ordered Cs₀.₅Rb₀.₅AgSe (P4mm, tetragonal) by DFT-PBEsol → calculated E_g (direct) 0.533 eV
BIn3N3P (Amm2) by DFT-r2SCAN → volume 14.8 Å^3/atom
B₂Al₃P₃Sb₂ (R3m, rhombohedral) by PET-OMAD-S (machine-learned potential) → Voigt–Reuss–Hill shear modulus 38.85 GPa, E_VRH 100.6 GPa, elastic stiffness coefficient c11 122.2 GPa, elastic stiffness coefficient c12 49.20 GPa, elastic stiffness coefficient c13 55.38 GPa, elastic stiffness coefficient c33 183.9 GPa
InAg₂Ca (Fm-3m, cubic) by N12-SX → calculated electronic band gap 0.00 eV